PET-OMat-S (machine-learned potential) predicts that Ni2Sc2Se7 in Fd-3m has a heat of formation of -0.80 eV per atom.
hybrid DFT (HSE06) gives a neutral lanthanum interstitial (La_i) in Al11FeLa in P-1 (vs. pure elements, 26 atoms/cell) (remark: doubtful: it includes the strain energy of another functional's geometry) a formation enthalpy of 4.32 eV.
DFT-PBEsol predicts that GaIn6Sn2 (001) in C2/m (thickness t = 10.1 Å) has an E_surf of 0.47 J/m^2.
hybrid DFT (HSE06) predicts that Ga substituting for Ge in Y3Al4Ge2 in P31m (1 in 6) has a substitutional energy of 0.22 eV.
r2SCAN+D3(BJ) gives a sheet of PtPdTe3Se in P3m1 (1 layer) a heat of formation of -0.26 eV per atom.
DFT-PBEsol predicts that La6Pd13Zn4 in Im-3m has an average DOS within approximately ±0.4 eV of the Fermi level of 0.383 states/eV per atom.
DFT (r2SCAN) predicts that the (100) surface of AuAg2SiSe4 in I-42m (14.4 Å film) has an average nearest-neighbor distance of 2.387 angstrom, a film thickness (nucleus to nucleus) of 14.57 angstrom and a min. internuclear distance of 2.220 angstrom.
hybrid DFT (HSE06) predicts that AuPO4 in C2/c has a calculated gap between the highest occupied and lowest unoccupied levels of 3.611 eV.